Calculated properties

compound	space group	system	method	result
Na₂ZrF₆	Fddd, no. 70	-	DFT-r2SCAN	mass per unit volume 3.39 g/cm^3; ΔE vs. competing phases 33 meV atom⁻¹; cohesive energy per atom 5.07 eV atom⁻¹
Li₂TiF₄	Fd3̄m, no. 227	-	r²SCAN+U	mass per unit volume 2.94 g/cm^3; ΔE vs. competing phases 171 meV atom⁻¹
Ni5CuGa2Al2	R-3m	no spin	DFT-r2SCAN	mass per unit volume 7.87 g/cm^3; cohesive energy per atom 4.45 eV atom⁻¹; density of states at the Fermi energy 0.47 per eV per atom
Zr₂GaB₂	P6̄m2, no. 187	-	DFT-PBE	mass per unit volume 6.33 g/cm^3; ΔE vs. competing phases 71 meV atom⁻¹; cohesive energy per atom 6.30 eV atom⁻¹; density of states at the Fermi energy 0.32 per eV per atom